When a Zn atom (bonded to 4 O; 3.84 Å from the defect) at an O vacancy with one H 2.2 Å away (charge -1; as H on metal; the missing O was bonded to 2 Ga and 1 Zn; the metals nearest to the vacant site are Ga at 1.6 Å, Ga at 1.6 Å, Zn at 2.1 Å, Ga at 3.2 Å and Zn at 3.4 Å) in a-InGaZnO₄ obtained at a quenching rate of 3 K ps⁻¹ is calculated with r2SCAN meta-GGA (remark: not checked against measurements; a learned potential made the glass; metals trap two of the electrons, and in HSE06 such forms are almost never as stable as charge +1; without the cell's charged background, about 0.2 eV higher per unit of positive charge; with the core hole its sign may differ), the initial-state zinc 1s core-electron binding energy minus its mean value in the film without defects is 0.07 eV and the initial-state zinc 1s core-electron binding energy minus that of the same atom without the defect is -0.01 eV.
When the etch step *NH2 + *NH → *N + NH3(g) (NH3 forming from NH2 and a neighbouring NH; once the site has reacted with 3 HBr) on bare β-Si3N4(0001) (1.50 nm² cell) is calculated with RPBE//r2SCAN+rVV10 (remark: not checked against measurements; the surface is metastable, as it has a lower form), the energy required to desorb the volatile reaction product is 1.09 eV.
We ran r2SCAN on r2SCAN+rVV10 geometries on a surface Ti atom (bonded to 5 O, and to O of the adsorbate; 1.3 Å below the adsorbate-free surface's top heavy atom; one of 2 alike) beside reacted hexafluoroacetylacetone (enol) (split into C5HF6O2 (on Ti) and H (on O)) on bare (110)-oriented surface of rutile-structured TiO₂ (at a coverage of 0.87/nm²) (remark: other products may be lower) and found that its Bader charge on Ti in the ground state is 2.34 e.
When a polar o-phase (Pca21) Hf₀.₅Zr₀.₅O₂ (001) film with 6 layers of metal ions and vacuum on both sides (polar axis c, Hf and Zr in alternate planes, 1×2 cell, with 2 × (OH⁻ added on the positive face and H⁺ added on the negative face), doped with 1 La for Hf and 1 F for O per 53 Å² cell, dopants in the middle layers) is calculated with PBEsol on r2SCAN+rVV10 geometries (remark: not checked against measurements; includes a lasting rearrangement of the host; includes a rearrangement of a face), the lanthanum dissolution energy (hexagonal La₂O₃ + HF in, monoclinic HfO₂ + H₂O out) is -0.800 eV per La.
We ran LAK on r2SCAN geometries on an O atom (bonded to 1 Ga and 2 Zn; 3.09 Å from the defect) at interstitial H (charge -1; as a hydroxyl; nearest metals Ga at 2.4 Å, Ga at 2.4 Å, Ga at 2.6 Å, Ga at 2.9 Å and Ga at 3.0 Å) in amorphous Ga-Zn mixed oxide with a molar Ga-to-Zn ratio of 2:1 (remark: such values missed their lab check; a learned potential made the glass; metals trap two of the electrons; includes a lasting rearrangement of the glass) and found that its nuclear quadrupole coupling constant C_Q of ¹⁷O is 4.87 MHz.
When an oxygen vacancy close to the interface between amorphous SiO₂ and (-201) β-Ga₂O₃ (2.9 Å from interface 1 on the β-Ga₂O₃ side, 4-fold Ga-coordinated site) is calculated with HSE06 hybrid DFT (remark: one site in one model; a metastable level; not converged with the cell's size; this method missed its lab check), the (-1/-2) charge transition level above the a-SiO₂ VBM is 4.04 eV and the (-1/-2) charge transition level below the CBM of amorphous SiO₂ is 3.43 eV.
We ran HSE06 hybrid DFT on a Sc dopant on a Hf site (Sc_Hf) in ordered Hf₀.₅Zr₀.₅O₂ (Pc) (polar orthorhombic phase, Hf and Zr in alternate (001) planes, charge +1, spin 1, about C1 symmetry, nucleus: Zr with 7 O at 2.10 to 2.24 Å, 2.16 Å from the atom with the most spin) (remark: a lower, rearranged state exists) and found that its quadrupolar coupling constant of ⁹¹Zr is 16.7 MHz, its nuclear quadrupole coupling asymmetry η is 0.20, its N↑ − N↓ in the atom's Voronoi cell is -0.014 electrons, its site-projected net spin of s character (PAW sphere) is -0.003 electrons, its p-orbital spin population in the atom's PAW sphere is -0.001 electrons and its atomic d spin population ρd (PAW sphere) is -0.010 electrons.
We ran HSE06 hybrid DFT on substitutional Te on one S site with an adjacent S vacancy on the opposite side of free-standing monolayer 2H-MoS₂ (remark: such sites, shapes and spins missed their lab check) and found that its shortest Te–Mo interatomic distance at charge -1 is 2.67 angstrom and its Bader charge of Te for the defect in charge state -1 is -0.21 e.